First-principles data

Compound, Method, Remark, "Log10 of an upper bound on the rate constant in s⁻¹ (300 °C, in 100 Pa of N2)"
gas-phase reaction Ir(CH2CHCH2)(CO)3 → Ir(CO)3 + CH2CHCH2, a collision-limit estimate on PBE0-D3(BJ) with Lindemann falloff, not checked against measurements, -3.7